First-principles data

We ran hybrid DFT (HSE06) on K2TaI2Br4 (P-1) and found that its computed energy band gap is 1.22 eV.

We ran DFT (r2SCAN) on ZrGe (Cmcm) and found that its σ_abs/V for a small spherical nanoparticle in water at λ = 400–700 nm is 14 μm²/μm³ and its σ_abs/V for a small spherical nanoparticle in water at λ = 700–1350 nm is 5.5 μm²/μm³.

When Sr3OS2 (P-3m1) is calculated with DFT (r2SCAN), the n-type DOS effective mass is 1.1 mₑ, the NC (300 K) is 2.9e+19 cm^-3, the energy offset of the second conduction band from the first is 1.68 eV, the mh is 1.0 mₑ, the density-of-states mass md* for holes is 1.7 mₑ and the valence-band effective DOS at room temperature is 5.7e+19 cm^-3.

We ran r2SCAN+U shifted to the HSE06 gap on Fe4O3F5 (Imm2) and found that its long-wavelength limit of the optical refractive index n∞ is 2.01, its ε_inf is 4.06, its n at 589 nm is 2.03, its long-wavelength Δn is 0.419, its Δn at 589 nm is 0.483 and its E_onset (direct absorption, α = 1/μm) is 1.57 eV.

When K2WBr2Cl4 (I4/m) is calculated with r2SCAN+U+rVV10, the energy above the hull (EAH) is 0.0 meV per atom and the volumetric mass density is 3.77 g/cm^3.

We ran DFT (r2SCAN) on La2AlGe2 (C2/m) and found that its interband ε2 at 3 eV is 15 and its interband ε2 at 5 eV is 9.1.

When TiRh5Ga4 (P4/mmm) is calculated with DFT (r2SCAN), the Ti 3d PDOS per atom integrated over occupied states is 2.7, the centroid of the occupied Ti 3d PDOS (EF = 0) is -2.50 eV, the Rh 4d PDOS per atom integrated over occupied states is 8.4, the centroid of the occupied Rh 4d PDOS (EF = 0) is -3.16 eV, the Ga 4s PDOS per atom integrated over occupied states is 1.0 and the centroid of the occupied Ga 4s PDOS (EF = 0) is -8.18 eV.

We ran DFT (r2SCAN) on ScZn2 (Imma) and found that its Sc 3d contribution to N(EF) in states per eV per Sc atom is 1.00 and its Zn 3d contribution to N(EF) in states per eV per Zn atom is 0.012.

When K3Ho2TmSe6 (C2/m) is calculated with r2SCAN+rVV10, the nearest-neighbour bond length d(Tm–Se) is 2.84 Å, the nearest-neighbour bond length d(Ho–Se) is 2.86 Å and the nearest-neighbour bond length d(K–Se) is 3.25 Å.

When Ti4Ta2Nb5 (P-1) is calculated with DFT (r2SCAN), the density of states at the Fermi level is 1.46 per eV per atom.

When Ag2RhF8 (C2/m) is calculated with DFT (r2SCAN), the average Bader charge of Ag is 1.28 e, the average Bader charge of Rh is 2.08 e and the average Bader charge of F is -0.58 e.

We ran DFT (r2SCAN) on Na3YNp2S6 (C2/m) and found that its average Bader charge of Na is 0.87 e, its average Bader charge of Y is 2.02 e, its average Bader charge of Np is 1.88 e and its average Bader charge of S is -1.40 e.